DFT results

Task: estimate the PBEsol+DMFT result for Ag<sub>2</sub>PbMnCl<sub>6</sub> in R-3.
Answer: calculated VBM–CBM gap 3.61 eV

Q: What does PBEsol give for the (10-10) EuCdSn surface in P6<sub>3</sub>mc (8.5 Å film)?
A: The calculated VBM–CBM gap is 0.00 eV.

Q: What does HSE06 give for Ta-site Ti (Ti<sub>Ta</sub>) in Ba<sub>3</sub>Ta<sub>2</sub>O<sub>8</sub> in R-3m (1 in 4)?
A: The calculated largest spacing between adjacent energy levels near the Fermi level is 5.159 eV, the calculated HOMO-LUMO energy gap ΔE<sub>HL</sub> is 0.227 eV, the total spin moment per cell is 1 μ_B and the max. atomic spin moment m<sub>s</sub> is 0.255 μ_B.

Task: estimate the HSE06 result for the (001) surface of Co2PdNi6 in C2/m (14.2 Å film) (remark: doubtful: it includes the strain energy of another functional's geometry).
Answer: surface energy γ 2.00 J m-2

Q: What does CAM-B3LYP give for Nb substituting for Si in zinc-blende SiGe in F-43m (1 in 27) (remark: doubtful)?
A: The calculated largest spacing between adjacent energy levels near the Fermi level is 3.642 eV and the calculated HOMO-LUMO energy gap ΔE<sub>HL</sub> is 3.642 eV.
In the lab, Si0.5Ge0.5 (alloy, amorphous) shows an optical gap of 1.43 eV (film, hydrogenated a-Si,Ge:H, about 50 at.% Ge, magnetron sputtered, Tauc plot).

Task: estimate the HSE06+D3(BJ) result for P substituting for Se (site 1 of 4) in TaSe2 in P-6m2 (1 in 24).
Answer: density of states N(E) averaged over approximately E<sub>F</sub> ± 0.4 eV 0.538 states/eV per atom

Q: What does HSE06 give for La2Au3Cu in Pmm2?
A: The density of states N(E) averaged over approximately E<sub>F</sub> ± 0.4 eV is 0.567 states/eV per atom.

Task: estimate the r2SCAN result for Cu-site Zn (Zn<sub>Cu</sub>) (next to 6 Cu and 6 Ni) in CoNiCu<sub>2</sub> in P-6m2 (6.25% Zn).
Answer: density of states N(E) averaged over approximately E<sub>F</sub> ± 0.4 eV 0.699 states/eV per atom, spin polarisation of the electronic states near the Fermi level -48.89 %, total spin moment per cell 17.53 μ_B and max. atomic spin moment m<sub>s</sub> 1.923 μ_B

Q: What does PBEsol give for HfPtNiZn in I-4m2?
A: The density of states N(E) averaged over approximately E<sub>F</sub> ± 0.4 eV is 0.486 states/eV per atom.

Q: What does PBEsol give for a neutral P vacancy defect (Vac<sub>P</sub>) (next to 1 Al and 3 Ga) in Ga<sub>2</sub>Al<sub>2</sub>NP<sub>3</sub> in R3m (32-atom cell, from the pure elements)?
A: The formation energy E<sub>f</sub> is 2.84 eV.

Task: estimate the r2SCAN result for Ta<sub>2</sub>Nb<sub>2</sub>W<sub>5</sub> in Immm.
Answer: formation energy per atom -0.06 eV/atom

Q: What does TASK give for a free-standing 2D crystal of NiCl<sub>2</sub> (nickel dichloride) in P6<sub>3</sub>mc (2 layers)?
A: The max. atomic spin moment m<sub>s</sub> is 1.592 μ_B.